Computed values

palladium platinum germanide (PdPt3Ge2) (space group Pmc2_1, #26) by MACE-MPA-0 (machine-learned potential) (remark: doubtful: it relaxed to a cell whose proportions differ from the given one's by over 8%) => bulk elastic modulus 164 GPa
Ba2N6BrCl (space group Pm, #6) by MACE-MPA-0 (machine-learned potential) => ΔEf -1.0 eV per atom
D022 TiAl3 (space group I4/mmm, #139), Bi dopant on an Al site (site 2 of 2), 1 out of 27 by PBEsol => substitution energy E_sub 1.2 eV
La-Rh-Ga compound La2Rh2Ga (space group Cmce, #64), (110) surface plane, slab thickness = 7.6 Å by r2SCAN => γ_surf 1.1 J/m^2
fluorite-type AuAl2, Cd dopant on an Al site, 1 out of 16 by PBEsol => substitution energy E_sub 0.8 eV
Pt2PdCu3 (space group P4/mmm) by PBEsol => bulk elastic modulus 211 GPa
Sr-Mg-La-In compound SrMgLaIn (space group F-43m, #216), (110) surface plane, slab thickness = 14.0 Å by r²SCAN+rVV10 => γ_surf 0.8 J/m^2
Y-Cu-Ga compound YCu3Ga2 (space group P6_3/mmc, #194), neutral Cu monovacancy (7-fold site), 36 atoms per supercell, pure elements as reference by mBEEF (remark: doubtful: it includes the strain energy of another functional's geometry) => formation energy 0.8 eV